KLi₂AcBi₂ (space group P-3m1), Pd at the Li position, 1 out of 8 | HSE06 hybrid DFT (remark: doubtful: it includes the strain energy of another functional's geometry) | substitution energy: 0.58 eV
Cu2CdSiSe4 (space group Pmn21), Sn substituting for Se (site 2 of 3), 1 in 16 | r2SCAN+D3(BJ) (remark: doubtful: it includes the strain energy of another functional's geometry) | substitution energy: 2.55 eV
rock-salt YN (space group Fm-3m), La substituting for Y, 1 in 27 | r2SCAN meta-GGA | substitution energy: 1.41 eV
TiPtTe₄ (space group P-3m1), Bi at the Pt position, 1 out of 4 | r2SCAN+D3(BJ) | substitution energy: 2.11 eV
α-quartz SiO2 (space group P3221), Bi substituting for Si, 1 in 9 | r2SCAN meta-GGA | substitution energy: 7.81 eV
Sc₂FeCo₃ (space group R-3m), Ti at the Sc position, 1 out of 8 | GGA-PBEsol | substitution energy: 0.15 eV
VCo7 (space group P-6m2), Fe substituting for Co (site 2 of 3), 1 in 21 | r2SCAN+rVV10 (remark: doubtful) | substitution energy: 0.10 eV
BaH₂At (space group Cm), Br at the At position (22-fold site), 1 out of 8 | HSE06 hybrid DFT (remark: doubtful: it includes the strain energy of another functional's geometry) | substitution energy: -0.39 eV
CaCuAl (space group P31m), Ga at the Al position, 1 out of 9 | OFR2 (remark: doubtful: it includes the strain energy of another functional's geometry) | substitution energy: -0.15 eV
Sr₅InGa₅ (space group P-6m2), La at the Sr position (5-fold site), 1 out of 15 | GGA-PBEsol | substitution energy: -0.38 eV
HfGa2-type TiAl₂, Nb at the Al position (next to 8 Al and 4 Ti), 1 out of 16 | r2SCAN+rVV10 | substitution energy: 0.76 eV
In₅AlN₄As₂ (space group P3m1), Cd at the In position (site 1 of 5), 1 out of 15 | PET-MAD-S 1.6 (machine-learned potential) | substitution energy: 0.11 eV